We ran DFT (PBE) on Sn5Ge [Cm] (biaxial ε∥ = +1.2%, (010) plane) and found that its density of states within about 0.4 eV of the Fermi level is 0.131 states/eV per atom, its energy relative to the unstrained cell is 1.984 meV/atom and its mean in-plane stress, positive in tension is 0.729 GPa. When BaSr2Ru3O9 [P4/mmm] is calculated with MACE-MPA-0 (machine-learned potential) (remark: without LO-TO splitting), the highest zone-center phonon frequency is 610 cm-1. When SrAuMnAs2 [I-4m2] is calculated with LAK (remark: doubtful: it includes the strain energy of another functional's geometry), the formation energy is -0.60 eV/atom. When LiDySe2 [R-3m] is calculated with hybrid DFT (HSE06), the calculated band gap is 0.00 eV.